First-principles data

churchite-(Y) (YPO₄·2H₂O), valence-band holes / HSE06 + spin-orbit coupling (remark: The holes are so heavy that they may hop rather than move in bands, which the calculation assumes) / Seebeck coefficient at 900 K (doping 1e+18 per cm³): 888 μV/K / Seebeck coefficient at 900 K (doping 1e+19 per cm³): 690 μV/K / Seebeck coefficient at 900 K (doping 1e+20 per cm³): 492 μV/K / Seebeck coefficient at 900 K (doping 1e+21 per cm³): 294 μV/K
trigonal CaMg₂Sb₂ (P3̄m1), electron transport / r²SCAN + spin-orbit coupling (remark: The undoped crystal's own electrons and holes change the coefficient by 10 μV/K or more up to 10¹⁸ per cm³ at 900 K, and the second set's often at heavier doping and lower temperature too. Those values hang on the gap, and on giving electrons and holes the same relaxation time. r2SCAN usually makes a gap too narrow. HSE06 gives these bands a gap of 1.14 eV) / Seebeck coefficient at 900 K (doping 1e+18 per cm³): -635 μV/K / Seebeck coefficient at 900 K (doping 1e+19 per cm³): -459 μV/K / Seebeck coefficient at 900 K (doping 1e+20 per cm³): -265 μV/K / Seebeck coefficient at 900 K (doping 1e+21 per cm³): -96 μV/K
Zr3Pt4Sb4 (I-42m), electrons / r²SCAN + spin-orbit coupling (remark: The undoped crystal's own electrons and holes change the coefficient by 10 μV/K or more up to 10¹⁸ per cm³ at 900 K, and the second set's often at heavier doping and lower temperature too. Those values hang on the gap, and on giving electrons and holes the same relaxation time. HSE06 gives these bands a gap of 1.31 eV) / Seebeck coefficient at 900 K (doping 1e+18 per cm³): -642 μV/K / Seebeck coefficient at 900 K (doping 1e+19 per cm³): -514 μV/K / Seebeck coefficient at 900 K (doping 1e+20 per cm³): -324 μV/K / Seebeck coefficient at 900 K (doping 1e+21 per cm³): -159 μV/K
TlHgCl3 (Pnma), holes / r²SCAN + spin-orbit coupling / Seebeck coefficient at 900 K (doping 1e+18 per cm³): 739 μV/K / Seebeck coefficient at 900 K (doping 1e+19 per cm³): 541 μV/K / Seebeck coefficient at 900 K (doping 1e+20 per cm³): 343 μV/K / Seebeck coefficient at 900 K (doping 1e+21 per cm³): 150 μV/K
OsSbTe (P21/c), holes / r²SCAN + spin-orbit coupling (remark: The undoped crystal's own electrons and holes change the coefficient by 10 μV/K or more up to 10¹⁹ per cm³ at 900 K, and the second set's often at heavier doping and lower temperature too. Those values hang on the gap, and on giving electrons and holes the same relaxation time. r2SCAN usually makes a gap too narrow. HSE06 gives these bands a gap of 1.34 eV) / Seebeck coefficient at 900 K (doping 1e+18 per cm³): 259 μV/K / Seebeck coefficient at 900 K (doping 1e+19 per cm³): 540 μV/K / Seebeck coefficient at 900 K (doping 1e+20 per cm³): 368 μV/K / Seebeck coefficient at 900 K (doping 1e+21 per cm³): 174 μV/K
monoclinic Lu₂Ge₂O₇ (lutetium pyrogermanate) (C2/m), electron transport / r²SCAN + spin-orbit coupling / Seebeck coefficient at 900 K (doping 1e+18 per cm³): -524 μV/K / Seebeck coefficient at 900 K (doping 1e+19 per cm³): -328 μV/K / Seebeck coefficient at 900 K (doping 1e+20 per cm³): -148 μV/K
chalcopyrite BeSiAs₂ (I4̄2d), electron transport / HSE06 + spin-orbit coupling / Seebeck coefficient at 900 K (doping 1e+18 per cm³): -647 μV/K / Seebeck coefficient at 900 K (doping 1e+19 per cm³): -449 μV/K / Seebeck coefficient at 900 K (doping 1e+20 per cm³): -258 μV/K / Seebeck coefficient at 900 K (doping 1e+21 per cm³): -104 μV/K
trigonal TeSe₂ (P3̄m1), valence-band holes / r²SCAN + spin-orbit coupling (remark: The undoped crystal's own electrons and holes change the coefficient by 10 μV/K or more up to 10¹⁹ per cm³ at 300 K, up to 10²⁰ at 600 K and up to 10²⁰ at 900 K, and the second set's often at heavier doping and lower temperature too. Those values hang on the gap, and on giving electrons and holes the same relaxation time. r2SCAN usually makes a gap too narrow. HSE06 gives these bands a gap of 0.15 eV) / Seebeck coefficient at 900 K (doping 1e+18 per cm³): 28 μV/K / Seebeck coefficient at 900 K (doping 1e+19 per cm³): 67 μV/K / Seebeck coefficient at 900 K (doping 1e+20 per cm³): 259 μV/K / Seebeck coefficient at 900 K (doping 1e+21 per cm³): 176 μV/K
trigonal AgScMo₂O₈ (P3̄m1), valence-band holes / r²SCAN + spin-orbit coupling (remark: The holes are so heavy that they may hop rather than move in bands, which the calculation assumes) / Seebeck coefficient at 900 K (doping 1e+18 per cm³): 864 μV/K / Seebeck coefficient at 900 K (doping 1e+19 per cm³): 666 μV/K / Seebeck coefficient at 900 K (doping 1e+20 per cm³): 467 μV/K / Seebeck coefficient at 900 K (doping 1e+21 per cm³): 266 μV/K
AgMg2InS4 (I-42m), electrons / HSE06 + spin-orbit coupling / Seebeck coefficient at 900 K (doping 1e+18 per cm³): -457 μV/K / Seebeck coefficient at 900 K (doping 1e+19 per cm³): -263 μV/K / Seebeck coefficient at 900 K (doping 1e+20 per cm³): -102 μV/K
AlVO4 (P63mc), electrons / HSE06 + spin-orbit coupling / Seebeck coefficient at 900 K (doping 1e+18 per cm³): -818 μV/K / Seebeck coefficient at 900 K (doping 1e+19 per cm³): -620 μV/K / Seebeck coefficient at 900 K (doping 1e+20 per cm³): -421 μV/K / Seebeck coefficient at 900 K (doping 1e+21 per cm³): -223 μV/K
tetragonal HoB₂C₂ (P4/mbm), electron transport / r²SCAN + spin-orbit coupling (remark: The undoped crystal's own electrons and holes change the coefficient by 10 μV/K or more up to 10²⁰ per cm³ at 300 K, up to 10²¹ at 600 K and up to 10²¹ at 900 K, and the second set's often at heavier doping and lower temperature too. Those values hang on the overlap, and on giving electrons and holes the same relaxation time. r2SCAN can close a real gap. In the DFT code and without spin-orbit coupling, HSE06 gives these bands no gap) / Seebeck coefficient at 900 K (doping 1e+18 per cm³): -13 μV/K / Seebeck coefficient at 900 K (doping 1e+19 per cm³): -13 μV/K / Seebeck coefficient at 900 K (doping 1e+20 per cm³): -13 μV/K / Seebeck coefficient at 900 K (doping 1e+21 per cm³): -12 μV/K
Ag2InGaO4 (P-3m1), electrons / HSE06 + spin-orbit coupling / Seebeck coefficient at 900 K (doping 1e+18 per cm³): -500 μV/K / Seebeck coefficient at 900 K (doping 1e+19 per cm³): -305 μV/K / Seebeck coefficient at 900 K (doping 1e+20 per cm³): -131 μV/K
rhombohedral SrCaF₄ (R3̄m), valence-band holes / HSE06 + spin-orbit coupling / Seebeck coefficient at 900 K (doping 1e+18 per cm³): 884 μV/K / Seebeck coefficient at 900 K (doping 1e+19 per cm³): 686 μV/K / Seebeck coefficient at 900 K (doping 1e+20 per cm³): 487 μV/K / Seebeck coefficient at 900 K (doping 1e+21 per cm³): 290 μV/K
tetragonal Ag₃CuS₂ (I4₁/a), electron transport / r²SCAN + spin-orbit coupling / Seebeck coefficient at 900 K (doping 1e+18 per cm³): -645 μV/K / Seebeck coefficient at 900 K (doping 1e+19 per cm³): -450 μV/K / Seebeck coefficient at 900 K (doping 1e+20 per cm³): -258 μV/K / Seebeck coefficient at 900 K (doping 1e+21 per cm³): -91 μV/K
alpha-tellurium dioxide (P4₁2₁2), valence-band holes / HSE06 + spin-orbit coupling / Seebeck coefficient at 900 K (doping 1e+18 per cm³): 823 μV/K / Seebeck coefficient at 900 K (doping 1e+19 per cm³): 625 μV/K / Seebeck coefficient at 900 K (doping 1e+20 per cm³): 426 μV/K / Seebeck coefficient at 900 K (doping 1e+21 per cm³): 229 μV/K